Within DFT (PBEsol), ScPtNiGa [No. 187] is found to have a bulk resistivity at room temperature of 28.3 μΩ-cm.